First-principles data

With PET-OMat-S (machine-learned potential), we obtain for Hf$_{2}$IrCu (Fm$\bar{3}$m, No. 225) (on the lattice of Hf2FeCu) a lowest optical phonon at the zone centre (negative if imaginary) of 89.37 cm⁻¹.
Calculations on TlCdFI2 (P21/m) with HSE06 (remark: doubtful: it includes the strain energy of another functional's geometry) yield a formation energy of -1.20 eV/atom.
Calculations on BeZn2S2Se (P3m1) with PBEsol yield a static dielectric constant of 9.1.
With PET-MAD-S 1.6 (machine-learned potential), we obtain for MoTa$_{2}$W$_{3}$ (P4/mmm, No. 123) (remark: without LO-TO splitting) a highest zone-center phonon frequency of 220 cm-1.
Calculations on MgCd$_{2}$Zn$_{3}$Te$_{6}$ (P3m1, No. 156) with PET-OMat-S (machine-learned potential) yield a lowest optical phonon at the zone centre (negative if imaginary) of 20.58 cm⁻¹.
With r2SCAN, we obtain for Ca$_{4}$Bi$_{6}$O$_{13}$ (Amm2, No. 38) (at 20 GPa) a volume of 13.6 Å³/atom.
Calculations on Sr$_{4}$GeTeI$_{2}$ (P2/m, No. 10) (+3% uniaxial strain along [100], other dimensions held) with PBEsol yield an energy relative to the unstrained cell of 4.532 meV/atom and a uniaxial stress, positive in tension of 1.282 GPa.
Calculations on TiCuGa$_{2}$ (P4/mmm, No. 123) with r2SCAN-L yield a formation energy of -0.36 eV/atom.